At the r²SCAN+rVV10 level, SrN2 [I4/mmm] shows a ΔHf of -0.73 eV per atom.